Computed values

At the RPBE//r²SCAN+rVV10 level, the reaction O(g) → O(surface) on Cu(110) + 22.3 O/nm² (adsorbed on the bare surface) (0.72 nm² cell) (remark: r2SCAN+rVV10 missed its lab check; a rebuilt layer, which a real surface needn't reach; r2SCAN+rVV10's magnetism here may be an artefact) shows an avg. reaction energy, zero to current coverage of -3.85 eV.

According to HSE06//r²SCAN+rVV10, the reaction OH(surface) + HCl(g) → Cl(surface) + H2O(g) on a-Al₂O₃ with surface OH (rearranged structure) after OH → Cl exchange at 5.4 sites/nm² (1.11 nm² cell) (remark: not checked against measurements; a rebuilt layer, which a real surface needn't reach; one patch of a glass that a learned potential made) has an avg. reaction energy, zero to current coverage of -0.03 eV and a coverage-averaged reaction energy, 3.6 nm⁻² → this coverage of 0.29 eV.

At the rev-vdW-DF2//r²SCAN+rVV10 level, the reaction OH(surface) + 1/2 Cl2(g) → Cl(surface) + 1/2 O2(g) + 1/2 H2(g) on a-InGaZnO₄ with surface OH (rearranged structure) after OH → Cl exchange at 3.4 sites/nm² (1.16 nm² cell) (remark: not checked against measurements; a rebuilt layer, which a real surface needn't reach; one patch of a glass that a learned potential made) shows an avg. reaction energy, zero to current coverage of 0.95 eV.

According to RPBE//r²SCAN+rVV10, the reaction 1/2 Cl2(g) → Cl(surface) on AlN(101̄0) surface carrying 13.0 adsorbed chlorine atoms per nm², with no adsorbates beforehand (0.93 nm² cell) (remark: not checked against measurements; a rebuilt layer, which a real surface needn't reach) has an avg. reaction energy, zero to current coverage of -0.90 eV and a coverage-averaged reaction energy, 8.6 nm⁻² → this coverage of -0.38 eV.

According to r²SCAN+rVV10, the reaction OH(surface) + 1/2 Br2(g) → Br(surface) + 1/2 O2(g) + 1/2 H2(g) on hydroxylated monoclinic HfO2(001), with 7.6 bridging OH per nm², after replacing 1.9 OH per nm² by Br (1.05 nm² cell) (remark: not checked against measurements) has an avg. reaction energy, zero to current coverage of 1.95 eV.

According to rev-vdW-DF2//r²SCAN+rVV10, the reaction OH(surface) + 1/2 Br2(g) → Br(surface) + 1/2 O2(g) + 1/2 H2(g) on hydroxylated anatase TiO₂(001), with 4.7 terminal OH per nm², after replacing 4.7 OH per nm² by Br (1.28 nm² cell) (remark: not checked against measurements) has an avg. reaction energy, zero to current coverage of 1.93 eV.

At the rev-vdW-DF2//r²SCAN+rVV10 level, the reaction N(surface) + 3 HF(g) → 3 F(surface) + NH3(g) on β-Si₃N₄ (0001) facet capped with 6.0 F and 6.0 NH per nm² and further modified by swapping out single N atoms for 3 F each at a density of 1.3 swaps per nm² (1.50 nm² cell) (remark: not checked against measurements; a rebuilt layer, which a real surface needn't reach) shows an avg. reaction energy, zero to current coverage of -2.06 eV and a coverage-averaged reaction energy, 0.7 nm⁻² → this coverage of -1.83 eV.

At the rev-vdW-DF2//r²SCAN+rVV10 level, the reaction 1/2 H2(g) → H(surface) on diamond (100) surface, initially bare with (2×1) symmetric dimers, with 15.8 × 10¹⁴ H atoms/cm² adsorbed (1.01 nm² cell) (remark: r2SCAN+rVV10 missed its lab check on metals; r2SCAN+rVV10's magnetism here may be an artefact) shows an avg. reaction energy, zero to current coverage of -1.88 eV and a coverage-averaged reaction energy, 11.9 nm⁻² → this coverage of -1.81 eV.

At the HSE06//r²SCAN+rVV10 level, the reaction HCl(g) → HCl(surface, split or whole) on (2×1) Si(100) with H on every dimer atom, one each, plus 3.4 adsorbed HCl per nm² (1.18 nm² cell) (remark: r2SCAN+rVV10 missed its lab check on metals; a rebuilt layer, which a real surface needn't reach) shows an avg. reaction energy, zero to current coverage of -0.70 eV and a coverage-averaged reaction energy, 2.5 nm⁻² → this coverage of -0.58 eV.

According to rev-vdW-DF2//r²SCAN+rVV10, the reaction 1/2 N2(g) → N(surface) on Al(111) + 14.5 N/nm² (adsorbed on the bare surface) (0.83 nm² cell) (remark: r2SCAN+rVV10 missed its lab check; a rebuilt layer, which a real surface needn't reach) has an avg. reaction energy, zero to current coverage of -2.05 eV and a coverage-averaged reaction energy, 10.9 nm⁻² → this coverage of -2.55 eV.

At the RPBE//r²SCAN+rVV10 level, the reaction OH(surface) + HF(g) → F(surface) + H2O(g) on hydroxylated bixbyite In₂O₃ (111) surface, bridging OH density 3.4 nm⁻², following replacement of 2.3 OH nm⁻² by F (1.78 nm² cell) (remark: not checked against measurements) shows an avg. reaction energy, zero to current coverage of -0.44 eV and a coverage-averaged reaction energy, 1.1 nm⁻² → this coverage of -0.40 eV.

According to r²SCAN+rVV10, the reaction OH(surface) + 1/2 Cl2(g) → Cl(surface) + 1/2 O2(g) + 1/2 H2(g) on rearranged hydroxyl-terminated (OH) hexagonal La₂O₃(0001) slab in which Cl atoms replace 0.8 OH groups per nm² (1.20 nm² cell) (remark: not checked against measurements) has an avg. reaction energy, zero to current coverage of 0.07 eV.